According to B3LYP, rock-salt AgCl (Fm3̄m, No. 225) (under biaxial strain of +2.4% in the (111) plane) has a theoretical band gap of 2.67 eV. In experiments on unstrained AgCl (Fm-3m), the band gap is 3.3 eV (approximate).